Calculated properties

Calculations on ordered PbSe$_{0.75}$S$_{1.25}$ (Cm, #8) with HSE06 yield an average volume per atom of 27.5 Å³ per atom.
With SCAN+rVV10, we obtain for SrCd$_{2}$H$_{6}$ (P-31m, #162) an average volume per atom of 13.9 Å³ per atom.
Calculations on IrGe (Pnma, #62) with PBEsol yield a bulk modulus K of 192 GPa.
Calculations on MgPtP (P-6m2, #187) with SevenNet-l3i5 (machine-learned potential) (remark: without LO-TO splitting) yield a highest optical phonon frequency at Γ of 296 cm⁻¹.
Calculations on Nb$_{2}$C (Pnnm, #58) with LDA yield a mean density of states in a window of roughly ±0.2 eV centred on E$_{F}$ of 0.468 states/eV per atom.
Calculations on SrV$_{2}$PdO$_{8}$ (P-3, #147) with PET-MAD-S 1.6 (machine-learned potential) yield an average volume per atom of 13.5 Å³ per atom.
Calculations on cubic GeTe (Fm-3m) with r²SCAN+rVV10 yield a ΔE$_{f}$ of -0.02 eV per atom. Experiment gives GeTe (R3m) a formation enthalpy of -7.8 kcal/mol, or -0.169 eV/atom (298 K).
With optB88-vdW, we obtain for TiCuZnAl (Pmmm, #47) a mean density of states in a window of roughly ±0.2 eV centred on E$_{F}$ of 0.724 states/eV per atom and an average v$_{F}$ of 3.495 10⁵ m/s.